Simulation summary

* Ta5Mo4 (P-3m1), Nb substitutional on Ta (site 3 of 3), 1 out of 20: r2SCAN meta-GGA length of lattice vector a 4.562 Å, cell length c 8.383 Å, average of the 14 shortest interatomic distances from the doping site 2.988 Å, relative change in mean atomic volume -0.006 %
* Sc2InN3 (P4/mmm), neutral In monovacancy, relative to the pure elements, supercell of 48 atoms: DFT-LDA (remark: doubtful: it includes the strain energy of another functional's geometry) E_f 4.58 eV
* Sc8AgGa2 (C2/m): r2SCAN meta-GGA volume 22.1 Å³/atom
* Mg2C3 (C2/m), (010) surface, 9.3 Å film: DFT-LDA valence band maximum below the vacuum level 4.47 eV
* YPtSn (P31m), Ta substitutional on Y, 1 out of 9: HSE06 hybrid DFT DOS within ~0.4 eV of EF 0.238 states/eV per atom
* Cr2Hf2C3 (R3m), Sc substitutional on Hf (3-fold site), 12.5% Sc doping: DFT (PBEsol) (remark: doubtful) length of lattice vector a 3.143 Å, cell length c 27.61 Å, average of the 3 shortest interatomic distances from the doping site 2.237 Å, relative change in mean atomic volume 0.088 %
* GaB4As5 (Imm2): HSE06 hybrid DFT (remark: doubtful) electron effective mass m* 0.28 mₑ
* Hf6PtSn (Pm-3), Cu substitutional on Pt, 1 out of 4: HSE06 hybrid DFT substitutional energy 2.79 eV
* HfPtPd2 (Cmcm): PET-MAD-S 1.6 (machine-learned potential) (remark: without LO-TO splitting) highest-frequency Γ mode without LO–TO splitting 195 cm⁻¹
* Ti5In4Al(101) (P4/mmm), film thickness 8.7 Å: HSEsol calculated band gap Eg 0.00 eV
* Pb2SeTe(100) (P4/nmm), film thickness 8.9 Å: DFT-LDA valence band maximum below the vacuum level 4.67 eV
* La6AlTe2(10-10) (P-62m), film thickness 7.5 Å: DFT (PBEsol) surface energy 0.83 J/m2